Simulation summary

rhombohedral CaSnO3(01-12) covered by cubic SnF3(111) by r²SCAN+rVV10 → work of interfacial separation 1.15 J/m², shortest film–substrate distance 2.01 angstrom, interface dipole 1.09 eV
TiSi/Si(111) metal-semiconductor junction, with Sb segregated at the interface by DFT (r2SCAN) → interfacial energy 1.32 J/m²
Sc/GaAs(110) metal-semiconductor junction by DFT (r2SCAN) → interfacial energy -2.79 J/m²
orthorhombic Bi2SiO5(100) covered by hexagonal Zr2InN(0001) by r²SCAN+rVV10 (remark: this method failed a lab check: work of separation) → work of interfacial separation 5.38 J/m²